SeTe₃Zn₄ (P4̄3m) | r²SCAN+D3(BJ)-ATM | m_h* (harmonic average over directions): 0.236 m₀ | E_mix (ref. ZnTe and ZnSe, both F4̄3m): 17.85 meV atom⁻¹
K2LiSb (R3m) | r2SCAN meta-GGA (remark: doubtful) | m_h* (harmonic average over directions): 0.472 m₀
Bi₂S₃Sn₂Te₂ (Cm) | N12 | m_h* (harmonic average over directions): 0.262 m₀
LiNbO3-type magnesium titanium trioxide (R3c) | DFT (PBEsol) | m_h* (harmonic average over directions): 1.872 m₀ | G_Hill: 84.05 GPa | E_Hill: 216.6 GPa | C11: 318.5 GPa | C12: 128.3 GPa | C13: 97.76 GPa
AlLaO₈Ta₂ (Imm2) | MS1 | m_h* (harmonic average over directions): 1.273 m₀
BeGe₂MgP₄ (I4̄) | PBEsol+D3(BJ) | m_h* (harmonic average over directions): 0.283 m₀
CsLiGa2S4 (I-4) | GAM (remark: doubtful) | m_h* (harmonic average over directions): 1.929 m₀
CsLiSe (P4/nmm) | rSCAN | m_h* (harmonic average over directions): 1.025 m₀ | G_Hill: 12.48 GPa | E_Hill: 31.03 GPa | C11: 39.05 GPa | C12: 11.06 GPa
AsAuCs₂ (Cmcm) | WC | m_h* (harmonic average over directions): 0.852 m₀
half-Heusler PbPtZr | mTASK | m_h* (harmonic average over directions): 0.255 m₀
ScAs3Se4Te2 (Cm) | rVV10 (remark: doubtful: the gap is so narrow that the bands may be inverted) | m_h* (harmonic average over directions): 0.359 m₀
RbK2P (Fm-3m) | TASK (remark: doubtful) | m_h* (harmonic average over directions): 1.611 m₀
CdS₆Sn₅ (C2/m) | r2SCAN meta-GGA (remark: doubtful) | m_h* (harmonic average over directions): 0.272 m₀
Cd₂Mg₂SSe₃ (P3m1) | r²SCAN+D3(BJ) | m_h* (harmonic average over directions): 0.471 m₀
scandium sesquiselenide (P2₁/m) | DFT (PBEsol) | m_h* (harmonic average over directions): 0.348 m₀ | G_Hill: 25.05 GPa | E_Hill: 62.88 GPa | Hill-averaged Poisson ratio: 0.255 | longitudinal sound speed in the polycrystalline material: 4.081 km s⁻¹
Ag₂Al₂S₃Se (C2) | MGGAC (remark: doubtful) | m_h* (harmonic average over directions): 1.284 m₀
Cl₄Cu₂Zn (P4̄2m) | DFT-LDA | m_h* (harmonic average over directions): 1.354 m₀ | G_Hill: 13.33 GPa | E_Hill: 35.74 GPa | C11: 47.31 GPa | C12: 29.76 GPa
AsGa₃PSb (C222₁) | DFT (PBEsol) | m_h* (harmonic average over directions): 0.098 m₀ | G_Hill: 41.30 GPa | E_Hill: 102.7 GPa | Hill-averaged Poisson ratio: 0.243 | Vickers hardness (empirical model): 6.237 GPa
CsCuClI (Cmcm) | DFT (PBEsol) | m_h* (harmonic average over directions): 1.120 m₀ | G_Hill: 8.33 GPa | E_Hill: 21.86 GPa | largest normal-mode wavenumber at the simulation cell's Brillouin-zone center: 245.0 cm⁻¹ | Hill-averaged Poisson ratio: 0.312 | longitudinal sound speed in the polycrystalline material: 2.551 km s⁻¹
Ca₂GeO₁₀PbZr₂ (P1) | DFT (PBEsol) (remark: doubtful) | m_h* (harmonic average over directions): 3.032 m₀
aluminum orthoarsenate (Cmmm) | mBJ | m_h* (harmonic average over directions): 1.528 m₀
Ba3In2As4 (C2/m) | r2SCAN meta-GGA | m_h* (harmonic average over directions): 0.506 m₀
SrCa2Te3 (P-3m1) | PBEsol+SOC | m_h* (harmonic average over directions): 0.280 m₀
CaMg₂Se₃ (Immm) | r2SCAN meta-GGA | m_h* (harmonic average over directions): 0.449 m₀ | largest normal-mode wavenumber at the simulation cell's Brillouin-zone center: 245.1 cm⁻¹
AlInSSi (Cc) | DFT (PBEsol) (remark: doubtful) | m_h* (harmonic average over directions): 0.363 m₀
AuNaSe₂Sn (P2/c) | DFT (PBEsol) (remark: doubtful: the gap is so narrow that the bands may be inverted) | m_h* (harmonic average over directions): 0.416 m₀
Cd₂Se₂TeZn (I4̄m2) | DFT-LDA | m_h* (harmonic average over directions): 0.128 m₀ | G_Hill: 18.94 GPa | E_Hill: 51.20 GPa | C11: 89.22 GPa | C12: 33.84 GPa
MgMoO4 (Cmcm) | DFT (PBEsol) | m_h* (harmonic average over directions): 1.362 m₀ | G_Hill: 40.94 GPa | E_Hill: 100.6 GPa | Hill-averaged Poisson ratio: 0.229 | longitudinal sound speed in the polycrystalline material: 5.466 km s⁻¹
B₂O₆PbSn (R3̄) | AK13 | m_h* (harmonic average over directions): 2.167 m₀
Ba₃BeN₂Se (P4/mmm) | LAK | m_h* (harmonic average over directions): 0.870 m₀
BiCdF₈Sb (Cm) | rVV10 (remark: doubtful) | m_h* (harmonic average over directions): 2.450 m₀
GaNbPt (F4̄3m) | vdW-DF3-opt1 (remark: doubtful) | m_h* (harmonic average over directions): 0.162 m₀